Calculated properties

HSE06 ΔSCF on r2SCAN geometries predicts that a metal with a share of the trapped electrons at an O vacancy holding one H (charge -1; with two electrons trapped on metals) in amorphous InGaZnO4 (cooled at 270 K/ps) (remark: not checked against measurements; a learned potential made the glass; without the cell's charged background, about 0.2 eV higher per unit of positive charge; most sites may ionize in a larger cell; most sites include a lasting rearrangement of the glass; most sites are probably less stable than at charge +1) has a Zn 2p binding energy minus its mean value in the defect-free film (averaged over 9 Zn sites) of -0.01 eV, a Zn 2p BE shift vs. the defect-free film's Zn mean (lowest of 9 Zn sites) of -0.41 eV and a Zn 2p core-level shift (CLS) from the mean Zn 2p BE of the defect-free film, maximum across the 9 sites that are Zn of 0.56 eV.